Q: What does GGA-PBEsol give for trigonal In₄Ga₂As₃Sb₃ (P3m1, no. 156) (+1% strain along the [11̄00] axis, no transverse cell relaxation)?
A: The strain energy is 0.768 meV per atom and the uniaxial stress (tension positive) is 0.828 GPa.

Task: estimate the GGA-PBEsol result for CaO2 (Cmcm).
Answer: formation enthalpy -2.00 eV per atom
In experiments on CaO2 (I4/mmm), the formation enthalpy is -661 kJ/mol (298 K).

Task: estimate the HSE result for monoclinic AgBiO₂ (C2/m, no. 12).
Answer: computed bandgap energy 2.69 eV

Q: What does PET-OMAD-S (machine-learned potential) give for tetragonal ScTiV₂P₂ (I4mm, no. 107)?
A: The arithmetic mean of the Voigt and Reuss shear moduli is 72.28 GPa, the aggregate Young's modulus Y (VRH) is 187.5 GPa, the elastic stiffness c11 is 200.4 GPa, the elastic stiffness c12 is 164.6 GPa, the elastic stiffness c13 is 87.83 GPa and the elastic stiffness c33 is 306.2 GPa.

Task: estimate the GGA-PBEsol result for orthorhombic FeIr₅ (Cmmm, no. 65) (+2.4% strain along the [100] axis, no transverse cell relaxation).
Answer: magnetic moment 0.00 Bohr magnetons per atom

Q: What does GGA-PBEsol give for tetragonal Rh₃CuAl₄ (P4/mmm, no. 123)?
A: The elastic stiffness c33 is 266.2 GPa, the elastic stiffness c44 is 117.1 GPa, the Poisson's ratio (Hill) is 0.276, the longitudinal sound speed in the polycrystalline material is 6.475 km/s, the shear sound speed (polycrystalline) is 3.603 km/s and the elastic-constant Debye temperature TD is 507.0 K.

Q: What does PET-OMat-S (machine-learned potential) give for TiNb2 (Cmmm) (remark: without LO-TO splitting)?
A: The highest Γ-point phonon frequency is 212 cm⁻¹.

Task: estimate the LDA result for Co4GaAlSn2 (Pmmm) (remark: doubtful: it includes the strain energy of another functional's geometry).
Answer: formation enthalpy -0.13 eV per atom

Q: What does RPA@r2SCAN give for CoCu2Sn2 (P-6m2)?
A: The formation enthalpy is -0.06 eV per atom.

Task: estimate the PBEsol+SOC result for hexagonal Gd2O3 (P-3m1).
Answer: largest atomic spin magnetic moment 6.736 μ_B and maximum magnitude of the site-projected orbital moment 0.016 μ_B

Task: estimate the optB88-vdW result for B2 YIr (Pm-3m).
Answer: computed bandgap energy 0.00 eV

Q: What does SCAN give for HfTe (P63mc)?
A: The computed bandgap energy is 0.00 eV.

Q: What does r²SCAN give for orthorhombic ordered Cd₀.₇₅Zn₀.₂₅S (Pmm2, no. 25)?
A: The volume per atom is 23.8 Å³ per atom.

Q: What does PET-OMAD-S+D3(BJ) (machine-learned potential) give for orthorhombic KLi₂Bi (Pmmn, no. 59)?
A: The formation enthalpy is -0.53 eV per atom.

Task: estimate the vdW-DF3-opt1 result for cubic TiMnRhSn (F4̄3m, no. 216).
Answer: volume per atom 14.6 Å³ per atom

Q: What does LDA+U give for cubic NdNi₄Cd (F4̄3m, no. 216)?
A: The computed bandgap energy is 0.00 eV.